Simulation summary

| formula | space group | system | method | result |
|---|---|---|---|---|
| Li2Be4CN2 | P-3m1 | - | HSE06+D3 | enthalpy of formation -0.80 eV/atom |
| monoclinic Bi$_2$TlSbTe$_2$I$_6$ | C2, #5 | (111)-oriented surface | r²SCAN+rVV10 | surface energy 0.18 J/m^2 |
| trigonal AuCu$_9$Ag$_2$O$_6$ | P-3m1, #164 | - | r²SCAN+U | V/N 14.1 Å³ per atom |
| triclinic Ni$_2$NaKO$_4$ | P1, #1 | temperature: 300 | Boltzmann equation in PET-OMat, on a structure that the potential relaxed and DFT didn't | MLIP-BTE fraction of phonon thermal conductivity arising from intermode tunneling at room temperature 38.00 %; fraction of the scattering of heat-carrying phonons arising from four-phonon (4ph) processes at room temperature in a Boltzmann transport calculation with a machine learning interatomic potential (MLIP) 16.0 %; cutoff MFP giving half of the total lattice thermal conductivity at room temperature by the BTE with a machine-learned force field 3.6 nm; a-axis lattice thermal conductivity at room temperature (BTE, machine-learned potential) 0.82 W m-1 K-1; κ$_{lat}$ along the b axis at room temperature from the phonon Boltzmann equation with a machine-learned potential 0.99 W m-1 K-1; κ$_{ph}$ ∥ c (300 K, BTE, ML potential) 3.67 W m-1 K-1 |
| rhombohedral CrCoBi$_2$O$_6$ | R3, #146 | - | r²SCAN+U | maximum magnetic moment on an individual atom 2.41 Bohr magnetons; saturation magnetic polarisation J$_s$ 0.30 T; E(lowest non-FM order) − E(FM) 25 meV per magnetic atom |
| trigonal Al$_4$Co$_2$O$_9$ | P-3, #147 | - | G0W0@r²SCAN | calculated minimum direct band gap (G0W0+SOC) 2.51 eV; calculated G0W0+SOC direct–fundamental gap difference 0.01 eV |
| monoclinic InK$_5$Se$_4$ | P2$_1$/m, #11 | (001)-oriented surface | r²SCAN+rVV10 | surface energy 0.29 J/m^2 |
| monoclinic Ga$_2$Au$_4$Na | P2$_1$/c, #14 | - | r²SCAN+rVV10 | enthalpy of formation -0.28 eV/atom |
| Ba3Y2O6 | I4/mmm | - | r2SCAN | theoretical density 5.54 g cm⁻³; energy relative to competing phases 48 meV per atom; cohesive energy (E$_{coh}$) 6.09 eV/atom |
| SOF2 | Pmn21 | - | HSE06 | calculated band gap 7.08 eV |
| rhombohedral YBi2AlO6 | R3 | - | DD-RSH-CAM with spin-orbit coupling | calculated band gap 4.32 eV |
| Si13F42 | Pm | - | r²SCAN with independent particles and HSE06's gap, at long wavelengths | IPA birefringence Δn(0) in the static limit 0.134; index of refraction n(λ → ∞) at the independent-particle level 1.34 |
| triclinic GaSO3Cl2F | P1, triclinic | - | the Bethe-Salpeter equation for an X-ray absorption spectrum (on r²SCAN's bands) | X-ray absorption cross section at the first maximum of the fluorine K edge from the Bethe–Salpeter equation 3.35 Mb |
| HgZn2Se3 | P42/mnm | - | HSE06 | calculated smallest valence-to-conduction band separation at the same k-point 1.57 eV; bandgap calculated with spin–orbit coupling (SOC) 1.44 eV |
| CaTa2S4 | Pnnm | - | HSE06 | calculated band gap 1.04 eV |
| cubic Sb$_5$Se$_8$ | F-43m, #216 | - | r²SCAN+rVV10 | theoretical density 5.10 g cm⁻³; energy relative to competing phases 93 meV per atom; cohesive energy (E$_{coh}$) 2.92 eV/atom; density of states at the Fermi energy 0.43 per eV per atom |